## InGaZnO₄ (IGZO) (P2/m, No. 10), substitutional manganese on the gallium site (MnGa), Ga and Zn ordered in rows, charge +1, spin 3/2, about Cs symmetry, nucleus: Mn with 5 O at 1.78 to 2.02 Å, part of the defect and with the most spin
hybrid DFT (HSE06) results
integrated spin magnetization in the atom's Voronoi volume: 2.933 electrons
s-orbital spin population in the atom's PAW sphere: 0.016 electrons
p-projected spin magnetization within the atom's PAW sphere: 0.026 electrons
d-projected spin magnetization within the atom's PAW sphere: 2.878 electrons

## clean GaAs(001)-c(4×4)β, reaction P2(g) → P2* (adsorption of a growth species), 1.28 nm² cell
ωB97M-V//r2SCAN+rVV10 results
remark: not checked against measurements; a bond of the slab itself opens; includes a rearrangement of the surface
E_ads (negative for exothermic adsorption): -0.27 eV